Calculated properties

N12 predicts that LuTaO4 (lutetium tantalate) (#88) (remark: doubtful) has an electron band mass of 2.39 mₑ. PBEsol+D3 predicts that Al3NP2 (#44) (remark: doubtful: the gap is so narrow that the bands may be inverted) has an electron band mass of 0.34 mₑ. r2SCAN gives Ca2AgInSe4 (calcium silver indium selenide) (#121) an electron band mass of 0.23 mₑ. r2SCAN predicts that Zn2Hg2SSe2Te (Pmm2) has an electron band mass of 0.05 mₑ. BEEF-vdW predicts that Cd4Cl3FAt4 (#121) has an electron band mass of 0.14 mₑ. PBEsol predicts that CsCuCdS2 (Cmme) has an electron band mass of 0.36 mₑ. PBEsol gives Rb4RuO4 (C2/m) (remark: doubtful: the gap is so narrow that the bands may be inverted) an electron band mass of 3.70 mₑ. TM predicts that SrGaPO (#156) has an electron band mass of 0.30 mₑ. r2SCAN gives Al3AsSb2 (#44) an electron band mass of 0.36 mₑ. HSE06 gives Ga3AlSb3As (#8) an electron band mass of 0.05 mₑ. PBEsol gives GaAsO4 (gallium arsenate) (#141) an electron band mass of 0.20 mₑ. LDA+U gives KCuCdS2 (potassium copper cadmium sulfide) (#67) an electron band mass of 0.32 mₑ. r2SCAN predicts that K2ScSbTe4 (#10) has an electron band mass of 0.24 mₑ. HSE06 gives CdAl4As4Te (#160) an electron band mass of 0.33 mₑ. MS0 gives In2GeF4 (I4/mmm) an electron band mass of 0.29 mₑ. r²SCAN+rVV10+SOC predicts that CdPb3S3Se (#160) has an electron band mass of 0.28 mₑ. TASK predicts that Pb2SSe (C2/m) (remark: doubtful) has an electron band mass of 0.20 mₑ. r²SCAN+rVV10 gives SrZnW2O8 (strontium zinc tungsten oxide) (#82) an electron band mass of 0.92 mₑ. PBEsol gives Li2Au2SnPbO4 (C2) an electron band mass of 0.38 mₑ. HSE06 gives KMg2InSe2S2 (#42) an electron band mass of 0.25 mₑ. mBJ predicts that the Cs-Rb-Li-Bi compound CsRbLi4Bi2 (#25) has an electron band mass of 0.23 mₑ. r2SCAN predicts that Ni2Ge3O8 (#12) has an electron band mass of 1.14 mₑ. r2SCAN gives Cs2SrSn2Se4 (C2/m) an electron band mass of 0.36 mₑ. r²SCAN+D3(BJ)-ATM predicts that Ca4Ta2O9 (P63/m) has an electron band mass of 1.47 mₑ. HISS predicts that MgTeO4 (#82) has an electron band mass of 0.67 mₑ. rMS-RPBEl gives Cs3AgAuCl2Br3 (I4mm) an electron band mass of 0.51 mₑ. GLLB-SC predicts that MgCd4ZnTe6 (magnesium cadmium zinc telluride) (#156) has an electron band mass of 0.11 mₑ. PBEsol predicts that Cd3MoN4 (cadmium molybdenum nitride) (#31) has an electron band mass of 1.13 mₑ. PBEsol predicts that SrLaAgSSe2 (#63) has an electron band mass of 0.86 mₑ. r²SCAN+D3(BJ) gives TlInCl4Br2 (P1) an electron band mass of 0.76 mₑ. PBEsol predicts that Pb2ScNbO6 (lead scandium niobate) (#123) (remark: doubtful) has an electron band mass of 0.43 mₑ. LDA predicts that CaSn2Se3 (calcium tin selenide) (#164) (remark: doubtful: the gap is so narrow that the bands may be inverted) has an electron band mass of 0.13 mₑ.